* Nb2TiPtS8 [No. 156], substitutional Zr on the Nb site (Zr_Nb) (site 2 of 2), 1-in-8 replacement: vdW-DF (remark: doubtful: it includes the strain energy of another functional's geometry) energy of substitution -1.54 eV
* VSiSb [No. 129], substitutional Zr on the vanadium site (Zr_V), 1-in-8 replacement: TPSS (remark: doubtful: it includes the strain energy of another functional's geometry) energy of substitution -0.29 eV
* Zn7Ta [No. 225], substitutional Al on the Zn site (Al_Zn) (next to 12 Zn), 1-in-28 replacement: DFT (PBEsol) energy of substitution -0.09 eV
* NiAs-type CuSn, substitutional As on the Cu site (As_Cu), 1-in-16 replacement: DFT (PBEsol) energy of substitution 0.78 eV
* PtNi6Ge4 [No. 156], substitutional In on the Ge site (In_Ge) (site 1 of 4), 1-in-12 replacement: PET-OMat-S (machine-learned potential) energy of substitution 0.31 eV
* 1T-PdTe2, substitutional Hf on the Pd site (Hf_Pd), 1-in-9 replacement: r2SCAN meta-GGA energy of substitution -0.64 eV
* K3H2GeNO3 [P-1], In substituting for Ge, 1 in 4: mBEEF (remark: doubtful: it includes the strain energy of another functional's geometry) energy of substitution 3.86 eV
* MnNa2P2O7 [No. 2], substitutional Cd on the Na site (Cd_Na) (5-fold site), 1-in-8 replacement: DFT (PBEsol) energy of substitution 3.64 eV
* antiperovskite TlCa3N, substitutional Na on the Ca site (Na_Ca), 1-in-24 replacement: DFT (PBEsol) energy of substitution 1.40 eV
* D019 Co3Mo, substitutional W on the Mo site (W_Mo), 1-in-6 replacement: optB86b-vdW (remark: doubtful: it includes the strain energy of another functional's geometry) energy of substitution -0.11 eV
* AuPt5Mg6 [No. 10], substitutional Sn on the Mg site (Sn_Mg) (next to 2 Au, 4 Mg and 6 Pt), 1-in-12 replacement: DFT (PBEsol) energy of substitution 0.82 eV
* SnAg2BeS4 [No. 82], substitutional Ge on the Sn site (Ge_Sn), 1-in-4 replacement: HSE06 hybrid DFT (remark: doubtful: it includes the strain energy of another functional's geometry) energy of substitution 0.09 eV